Simulation summary

According to an independent-particle absorption spectrum with spin-orbit coupling (PBE, with HSE06's shift), Cs2UO4 [I4/mmm] (gap: HSE06, wavelength: 589, thickness: 500) has a Abbe number with spin-orbit coupling of 25.8.